Crystal & Symmetry & Case & Method & Heat of formation [eV atom⁻¹] \\
\hline
Pb6Sc7Hf8N12 & P-31m & - & r²SCAN & -1.5 \\
NbMo3Co4Si4 & Cm & - & r²SCAN & -0.5 \\
Cs24PdTh12Se35 & Cm & - & HSEsol & -1.7 \\
PaTe3 & P21/m & - & r²SCAN+rVV10 & -0.9 \\
Gd16NbSi7O40 & P1 & - & r²SCAN & -3.5 \\
Rb2MgO2 & Ibam & - & HSE06 & -1.6 \\
NiFeAs4O8 & P-4b2 & - & r²SCAN+U & -1.4 \\
Hg9Cd9Zn2Te4S16 & P-4 & - & r²SCAN+rVV10 & -0.5 \\
Be4ZrN4 & P2/c & - & r²SCAN & -1.2 \\
NaPrTe2 & I4/mcm & - & r²SCAN+rVV10 & -1.3 \\
GaTiV2N2 & P63/mmc & - & r²SCAN & -1.2 \\
Hf8Tl3Pb3B4Bi2 & Pmm2 & spin-unpolarized & r²SCAN+rVV10 & -0.5 \\
Ru2TaO6 & P42/mnm & - & r²SCAN & -1.9 \\
MnAlReO7 & P-3 & - & r²SCAN+U+rVV10 & -2.2 \\
ZnAl3GeN5 & P1 & - & r²SCAN & -1.1 \\
NaY2PS2 & P-3m1 & - & r²SCAN & -2.1 \\